We ran AK13 on the Si_Ga defect (site 2 of 2) in rhombohedral In2GaN3 (space group R3) (1/8 substitution) and found that its theoretical widest gap near the Fermi level is 0.798 eV and its theoretical gap between filled and empty levels is 0.000 eV.
When a (1 1 0) slab of tetragonal Mg3Zn2In (space group P4/mmm) (film 9.2 angstroms in thickness) is calculated with r2SCAN+SOC (remark: doubtful), the density of states within about 0.2 eV of the Fermi level is 0.443 states/eV per atom.
When Pb6Sn2Te3SSe4 (space group Cm) is calculated with GW (G0W0@r2SCAN), the theoretical band gap is 0.63 eV.
We ran r²SCAN on the Lu_W defect in tetragonal tungsten trioxide (space group P4/ncc) (1/8 substitution) and found that its lattice constant a is 5.358 Å, its lattice constant c is 8.104 Å, its mean distance from the doped site to its 5 nearest neighbours is 2.109 Å and its change in volume per atom is 7.442 %.
We ran LDA on orthorhombic TiGe2O6 (space group C222) (remark: doubtful) and found that its hole mass (harmonic mean over directions) is 2.866 m_e.
When a sheet of Hf4PtS10 (space group C2/m) (1 layer) is calculated with HSE06+D3(BJ), the theoretical band gap is 2.06 eV.
When a (11-20) surface slab of ScMoC2 (~8 Å thick, indexed on the ordered crystal's axes, outermost Sc replaced by Y) is calculated with GGA-PBEsol, the net magnetic moment is 0.09 μB per atom.
When the neutral Ag_i defect in 6H-perovskite Ba3LaRu2O9 (30-atom cell, μ_i = μ_i(pure element)) is calculated with GGA-PBEsol, the formation energy is 2.72 eV.
We ran GGA-PBEsol on the (100) surface of UPTe (space group I4/mmm) (8.0 Å film) and found that its work function is 4.90 eV.
We ran PET-OMAD-S (machine-learned potential) on a (1 0 0) slab of tetragonal YCo2Si2 (space group I4/mmm) (film 5.7 angstroms in thickness) and found that its surface energy is 2.26 J/m².
We ran HSEsol on a (1 1 0) slab of tetragonal Ta2MoPd (space group P4/mmm) (film 6.9 angstroms in thickness) (remark: doubtful) and found that its density of states within about 0.2 eV of the Fermi level is 0.502 states/eV per atom.
When a 2D sheet of monoclinic Mg2VBr6 (space group C2/m) (1 monolayer) is calculated with r2SCAN+D3(BJ), the formation energy is -1.70 eV per atom.